Computed values

At the DFT-r2SCAN level, Sc3Pt4Zn4 (Immm) shows an average Sc Bader charge of 1.70 e, an average Pt Bader charge of -1.56 e and an average Zn Bader charge of 0.28 e.
At the DFT-r2SCAN level, monoclinic Ti2WC3 (C2/m, monoclinic) shows an average Ti Bader charge of 1.78 e, an average W Bader charge of 1.77 e and an average C Bader charge of -1.77 e.